Calculated properties

| Crystal | System | Functional | Remark | ¹⁷O quadrupole coupling C_Q (eQV_zz/h) [MHz] |
|---|---|---|---|---|
| amorphous In-Ga-Zn oxide (In:Ga:Zn = 3:2:1) | O atom (bonded to 1 In and 3 Zn; 2.49 Å from the defect) at interstitial H (charge +1; as a hydroxyl; nearest metals Zn at 2.4 Å, In at 2.5 Å, Zn at 2.5 Å, Ga at 2.6 Å and Zn at 2.7 Å) | HSE06 on r2SCAN geometries | such values missed their lab check; a learned potential made the glass; the sign means little, as η is near 1 | -2.30 |
| non-crystalline In–Ga–Zn oxide with [In]:[Ga]:[Zn] = 5:1:3 | O atom (bonded to 3 In and 1 Zn; 3.45 Å from the defect) at interstitial H (charge -1; as a hydroxyl; nearest metals Ga at 2.3 Å, Zn at 2.4 Å, In at 2.7 Å, Zn at 2.8 Å and In at 2.9 Å) | LAK on r2SCAN geometries | such values missed their lab check; a learned potential made the glass; it may ionize in a larger cell; metals trap two of the electrons, and in HSE06 such forms are almost never as stable as charge +1; includes a lasting rearrangement of the glass; the sign means little, as η is near 1 | -2.29 |